Simulation summary

K3Se3Sn (space group P21/c, No. 14) by r²SCAN + SOC => VB spin splitting 0.00 meV, spin-splitting coefficient α_VB 0.00 eV Å, conduction band spin-splitting energy 0.00 meV, spin-splitting coefficient α for conduction electrons 0.00 eV Å